Calculated properties

LC-ωPBE-D3(BJ)/SMD//B3LYP-D4 with no outer waters gives the aqueous conversion of [Ge(H3SiO4)2(OH)3]⁻ (trigonal bipyramidal, singlet, ligand bound by 2 O, protonated at O ×6) to [GeO(H3SiO4)2(OH)]⁻ (tetrahedral, singlet, ligand bound by 2 O, protonated at O ×6) (balanced by liquid water; ligand, in any protonation state: silicate) (remark: not checked against measurements) a standard Gibbs energy difference (products − reactants) at 25 °C of 6.9 kJ/mol. r2SCAN gives the Si_C–V_C pair in 4H-SiC (on two quasi-cubic C lattice sites, total spin moment 1 μB in the -1 charge state and 0 μB in the -2 charge state) (remark: the same atoms are lower as another defect; it has rearranged away from the named sites; one vibration describes it poorly; such values missed their lab check) a S (q = -1, from the q = -2 geometry) of 10, an effective phonon energy ħΩ in charge state -1, along the -1/-2 configuration coordinate of 38 meV, a S (q = -2, from the q = -1 geometry) of 22 and an effective phonon energy ħΩ in charge state -2, along the -1/-2 configuration coordinate of 30 meV. PBEsol ΔSCF on r2SCAN+rVV10 geometries gives a C atom (bonded to 3 H and N; one of 4 alike) of intact adsorbed SiMe2(NMe2)2 on bare (010) face of beta-Ga2O3 (adsorbed at an areal density of 0.73/nm²) (remark: its lab check passed, but had no case like this; the surface is metastable, as it has a lower form; at best metastable, as a reacted form is lower) a BE(C 1s) relative to E_vac of the surface prior to adsorption (single-line experimental calibration) of 291.96 eV. PBEsol gives diffusion of the pair of substitutional S and a vacancy on Si sites along the (112)[1-10] symmetric tilt grain boundary in C11b MoSi2 (remark: not checked against measurements) an E_segr vs the same defect in bulk MoSi2 (<0 = bound) of -2.35 eV. LDA gives an In2O3 monolayer (α-In2Se3 prototype) (in a form with sixfold metals and the middle anion centred (AbCaB), on its own relaxed lattice) (remark: not checked against measurements) an energy relative to the polar phase of -362.59 meV per 5-atom cell. r2SCAN molecular dynamics predicts that the recoil ejection of GeCl from the surface of clean Ge(100)-p(2×2) buckled-dimer surface after addition of 6.3 Cl atoms per nm² (1.28 nm² cell, 0 K, one simulation of a 6.591 eV kick along the outward normal to the whole GeCl unit, which is anchored by 3 Ge-Ge bonds and whose Ge sits 2.03 Å below the top atom) has an Ek of GeCl normal to the surface (t = 15.8 fs) of 5.78 eV, an Ek of GeCl normal to the surface (t = 32.64 fs) of 4.13 eV, an Ek of GeCl normal to the surface (t = 51.77 fs) of 2.90 eV, an Ek of GeCl normal to the surface (t = 78.95 fs) of 2.25 eV, an Ek of GeCl normal to the surface (t = 105.03 fs) of 1.83 eV and an Ek of GeCl normal to the surface (t = 131.23 fs) of 1.45 eV. LAK on r2SCAN geometries predicts that an O atom (bonded to 1 Ga and 2 Zn; 3.66 Å from the defect) at an O vacancy (charge 0; the missing O was bonded to 3 Ga; nearest metals Ga at 1.5 Å, Ga at 1.9 Å, Ga at 2.1 Å, Zn at 3.2 Å and Zn at 3.6 Å) in amorphous Ga-Zn oxide (Ga:Zn = 1:1) (remark: such values missed their lab check; a learned potential made the glass; includes a lasting rearrangement of the glass) has a ¹⁷O C_Q of 4.46 MHz. HSE06 predicts that oxygen vacancy with 2 incorporated hydrogen atoms near the interface of amorphous HfO2 on amorphous SiO2 (5.5 angstroms inside the HfO2 (amorphous) from interface 1) (remark: one site in one model; a metastable level; the passivant doesn't stay bonded at the defect; this method missed its lab check) has an Et − Ev (+4/+3), a-HfO2 of 3.98 eV and an Et − Ev (+3/+2), a-HfO2 of 1.88 eV.